Se0.88In0.12 glass by r²SCAN+rVV10 (remark: a learned potential made the glass) -> phonon heat capacity Cv(500 K) in the harmonic approximation 0.295 J g⁻¹ K⁻¹, phonon heat capacity Cv(600 K) in the harmonic approximation 0.296 J g⁻¹ K⁻¹
amorphous Ge14S67Se19 by r²SCAN+rVV10 (remark: a learned potential made the glass) -> phonon heat capacity Cv(100 K) in the harmonic approximation 0.293 J g⁻¹ K⁻¹, phonon heat capacity Cv(150 K) in the harmonic approximation 0.373 J g⁻¹ K⁻¹, phonon heat capacity Cv(200 K) in the harmonic approximation 0.424 J g⁻¹ K⁻¹, phonon heat capacity Cv(250 K) in the harmonic approximation 0.456 J g⁻¹ K⁻¹, phonon heat capacity Cv(300 K) in the harmonic approximation 0.476 J g⁻¹ K⁻¹, phonon heat capacity Cv(400 K) in the harmonic approximation 0.500 J g⁻¹ K⁻¹
Te0.51As0.49 glass by r²SCAN+rVV10 (remark: a learned potential made the glass) -> phonon heat capacity Cv(100 K) in the harmonic approximation 0.189 J g⁻¹ K⁻¹, phonon heat capacity Cv(150 K) in the harmonic approximation 0.215 J g⁻¹ K⁻¹, phonon heat capacity Cv(200 K) in the harmonic approximation 0.227 J g⁻¹ K⁻¹, phonon heat capacity Cv(250 K) in the harmonic approximation 0.233 J g⁻¹ K⁻¹, phonon heat capacity Cv(300 K) in the harmonic approximation 0.237 J g⁻¹ K⁻¹, phonon heat capacity Cv(400 K) in the harmonic approximation 0.240 J g⁻¹ K⁻¹
non-crystalline Fe0.63Co0.26P0.11 by r²SCAN (remark: a learned potential made the glass) -> phonon heat capacity Cv(100 K) in the harmonic approximation 0.245 J g⁻¹ K⁻¹, phonon heat capacity Cv(150 K) in the harmonic approximation 0.334 J g⁻¹ K⁻¹, phonon heat capacity Cv(200 K) in the harmonic approximation 0.381 J g⁻¹ K⁻¹, phonon heat capacity Cv(250 K) in the harmonic approximation 0.407 J g⁻¹ K⁻¹, phonon heat capacity Cv(300 K) in the harmonic approximation 0.423 J g⁻¹ K⁻¹, phonon heat capacity Cv(400 K) in the harmonic approximation 0.440 J g⁻¹ K⁻¹
amorphous Si81N12O7 at 2.475 g/cm³ by r²SCAN+rVV10 (remark: a learned potential made the glass) -> phonon heat capacity Cv(500 K) in the harmonic approximation 0.860 J g⁻¹ K⁻¹, phonon heat capacity Cv(600 K) in the harmonic approximation 0.891 J g⁻¹ K⁻¹
amorphous La61Al29Ba10 oxide by r²SCAN+rVV10 (remark: a learned potential made the glass) -> phonon heat capacity Cv(100 K) in the harmonic approximation 0.185 J g⁻¹ K⁻¹, phonon heat capacity Cv(150 K) in the harmonic approximation 0.259 J g⁻¹ K⁻¹, phonon heat capacity Cv(200 K) in the harmonic approximation 0.312 J g⁻¹ K⁻¹, phonon heat capacity Cv(250 K) in the harmonic approximation 0.349 J g⁻¹ K⁻¹, phonon heat capacity Cv(300 K) in the harmonic approximation 0.376 J g⁻¹ K⁻¹, phonon heat capacity Cv(400 K) in the harmonic approximation 0.410 J g⁻¹ K⁻¹
CH glass (atomic ratio C:H = 81:19, density 2.482 g/cm³) by r²SCAN+rVV10 (remark: a learned potential made the glass) -> phonon heat capacity Cv(100 K) in the harmonic approximation 0.103 J g⁻¹ K⁻¹, phonon heat capacity Cv(150 K) in the harmonic approximation 0.241 J g⁻¹ K⁻¹, phonon heat capacity Cv(200 K) in the harmonic approximation 0.409 J g⁻¹ K⁻¹, phonon heat capacity Cv(250 K) in the harmonic approximation 0.589 J g⁻¹ K⁻¹, phonon heat capacity Cv(300 K) in the harmonic approximation 0.769 J g⁻¹ K⁻¹, phonon heat capacity Cv(400 K) in the harmonic approximation 1.10 J g⁻¹ K⁻¹
tin indium oxide glass (In/(Sn+In) = 0.27) by r²SCAN+rVV10 (remark: a learned potential made the glass) -> phonon heat capacity Cv(100 K) in the harmonic approximation 0.157 J g⁻¹ K⁻¹, phonon heat capacity Cv(150 K) in the harmonic approximation 0.233 J g⁻¹ K⁻¹, phonon heat capacity Cv(200 K) in the harmonic approximation 0.292 J g⁻¹ K⁻¹, phonon heat capacity Cv(250 K) in the harmonic approximation 0.336 J g⁻¹ K⁻¹, phonon heat capacity Cv(300 K) in the harmonic approximation 0.369 J g⁻¹ K⁻¹, phonon heat capacity Cv(400 K) in the harmonic approximation 0.410 J g⁻¹ K⁻¹
SiBNH glass (atomic ratio Si:B:N:H = 50:10:13:27, density 1.971 g/cm³) by r²SCAN+rVV10 (remark: a learned potential made the glass) -> phonon heat capacity Cv(100 K) in the harmonic approximation 0.308 J g⁻¹ K⁻¹, phonon heat capacity Cv(150 K) in the harmonic approximation 0.491 J g⁻¹ K⁻¹, phonon heat capacity Cv(200 K) in the harmonic approximation 0.644 J g⁻¹ K⁻¹, phonon heat capacity Cv(250 K) in the harmonic approximation 0.768 J g⁻¹ K⁻¹, phonon heat capacity Cv(300 K) in the harmonic approximation 0.866 J g⁻¹ K⁻¹, phonon heat capacity Cv(400 K) in the harmonic approximation 1.01 J g⁻¹ K⁻¹
Se0.37Si0.34Te0.29 glass by r²SCAN+rVV10 (remark: a learned potential made the glass) -> phonon heat capacity Cv(500 K) in the harmonic approximation 0.316 J g⁻¹ K⁻¹, phonon heat capacity Cv(600 K) in the harmonic approximation 0.320 J g⁻¹ K⁻¹
non-crystalline Zr0.66Ni0.34 by r²SCAN (remark: a learned potential made the glass) -> phonon heat capacity Cv(100 K) in the harmonic approximation 0.222 J g⁻¹ K⁻¹, phonon heat capacity Cv(150 K) in the harmonic approximation 0.265 J g⁻¹ K⁻¹, phonon heat capacity Cv(200 K) in the harmonic approximation 0.283 J g⁻¹ K⁻¹, phonon heat capacity Cv(250 K) in the harmonic approximation 0.293 J g⁻¹ K⁻¹, phonon heat capacity Cv(300 K) in the harmonic approximation 0.298 J g⁻¹ K⁻¹, phonon heat capacity Cv(400 K) in the harmonic approximation 0.304 J g⁻¹ K⁻¹
aluminum silicon yttrium oxynitride glass (Al0.75Si0.16Y0.09O0.807N0.516) by r²SCAN+rVV10 (remark: a learned potential made the glass) -> phonon heat capacity Cv(500 K) in the harmonic approximation 0.905 J g⁻¹ K⁻¹, phonon heat capacity Cv(600 K) in the harmonic approximation 0.956 J g⁻¹ K⁻¹
Te0.64Ga0.3As0.06 glass by r²SCAN+rVV10 (remark: a learned potential made the glass) -> phonon heat capacity Cv(500 K) in the harmonic approximation 0.230 J g⁻¹ K⁻¹, phonon heat capacity Cv(600 K) in the harmonic approximation 0.231 J g⁻¹ K⁻¹
PbO-Bi2O3-SiO2 glass (molar ratio 57.7:19.4:22.9) by r²SCAN+rVV10 (remark: a learned potential made the glass; the cells have voids) -> phonon heat capacity Cv(500 K) in the harmonic approximation 0.272 J g⁻¹ K⁻¹, phonon heat capacity Cv(600 K) in the harmonic approximation 0.280 J g⁻¹ K⁻¹
Sb0.57Se0.43 glass by r²SCAN+rVV10 (remark: a learned potential made the glass) -> phonon heat capacity Cv(500 K) in the harmonic approximation 0.239 J g⁻¹ K⁻¹, phonon heat capacity Cv(600 K) in the harmonic approximation 0.239 J g⁻¹ K⁻¹
Ta0.61Al0.19Nb0.12Si0.08Ox glass by r²SCAN+rVV10 (remark: a learned potential made the glass) -> phonon heat capacity Cv(500 K) in the harmonic approximation 0.426 J g⁻¹ K⁻¹, phonon heat capacity Cv(600 K) in the harmonic approximation 0.444 J g⁻¹ K⁻¹